DFT results

r2SCAN run on La₆HfO₁₂ (space group R3̄), (314̄2) surface finished: surface formation energy = 0.72 J m-2
r2SCAN+U+rVV10 run on MoCl₃ (space group P6₃/mcm), (213̄0) surface finished: surface formation energy = 0.12 J m-2